First-principles data

[r2SCAN meta-GGA] trigonal Sr2RhGa6 intermetallic [P-3m1, no. 164], (10-10) surface, 10.4 Å film: calculated E_gap = 0.0 eV
[DFT (PBEsol)] KCoCl3 (potassium cobalt chloride), film, in (10-10) orientation,, about 12 Å thick (on the ordered crystal's own axes): calculated E_gap = 0.0 eV
[HSE12s] W2Mo3S2Se8 [Cm]: calculated E_gap = 1.3 eV
[HSE06 hybrid DFT] tetragonal NaAgC2 (sodium silver carbide) [P4/mmm, no. 123]: calculated E_gap = 2.2 eV
[HSE06+D3] PdSe6I2 [P-1], sheet, 3 layers: calculated E_gap = 1.8 eV
[SCAN] AlIn3Ga2Te6 [Cm]: calculated E_gap = 0.0 eV
[HSE06 hybrid DFT] orthorhombic Cs3AuGe4 (cesium gold germanide) [Pmmn, no. 59], (100) surface, 10.7 Å film: calculated E_gap = 0.6 eV
[HSEsol] MnHgTe2 [R-3m], (11-20) surface, 3.8 Å film: calculated E_gap = 1.6 eV
[HSE06 hybrid DFT] orthorhombic InAl2N3 (indium aluminum nitride) [Imm2, no. 44]: calculated E_gap = 3.0 eV
[HISS] monoclinic lutetium oxide [C2/m, no. 12]: calculated E_gap = 6.5 eV [measured: Lu2O3 (Ia-3): band gap = 5.5 eV]
[DFT (PBEsol)] Fe2Ga [P21/m] (remark: doubtful: it relaxed to a cell whose proportions differ from the given one's by over 8%): calculated E_gap = 0.0 eV
[HSE03] trigonal Fe9AlGa2 intermetallic [P-3m1, no. 164]: calculated E_gap = 0.0 eV
[r2SCAN meta-GGA] BaAg2GaGe (barium silver gallium germanide), film, in (100) orientation,, about 9 Å thick (on the ordered crystal's own axes), with Zn for the outermost Ag: calculated E_gap = 0.0 eV
[r²SCAN+SOC] CaTl2Br4 [C2/m], (100) surface, 12.2 Å film: calculated E_gap = 3.6 eV
[HSE06 hybrid DFT] cubic CdPo (cadmium polonide) [F-43m, no. 216]: calculated E_gap = 0.2 eV
[DFT-LDA] InGa2Al2P5 [I-4m2], (100) surface, 5.9 Å film (remark: doubtful: the gap is so narrow that the bands may be crossed or inverted): calculated E_gap = 0.1 eV
[HSE06 hybrid DFT] orthorhombic Ir5Al6 intermetallic [Immm, no. 71], (001) surface, 12.7 Å film: calculated E_gap = 0.0 eV
[HSE06 hybrid DFT] cubic Nb2Ru6B (niobium ruthenium boride) [Fm-3m, no. 225]: calculated E_gap = 0.0 eV
[rev-vdW-DF2] PtPdTeSe3 [Pc], (010) surface, 12.0 Å film: calculated E_gap = 0.0 eV
[HSE06 hybrid DFT] orthorhombic Ca2Zn3 intermetallic [Immm, no. 71], (100) surface, 6.6 Å film: calculated E_gap = 0.0 eV
[HSE06 hybrid DFT] monoclinic FeBi2HfO6 (iron bismuth hafnium oxide) [P2_1/c, no. 14], (010) surface, 6.0 Å film: calculated E_gap = 1.6 eV
[r²SCAN+rVV10] tetragonal WPt5Zn4 intermetallic [P4/mmm, no. 123], (110) surface, 5.9 Å film: calculated E_gap = 0.0 eV
[PBE0-1/3] Al2BNAsP [Cm]: calculated E_gap = 2.2 eV
[HSE06 hybrid DFT] SrInP (strontium indium phosphide), film, in (100) orientation,, about 7 Å thick (on the ordered crystal's own axes): calculated E_gap = 0.0 eV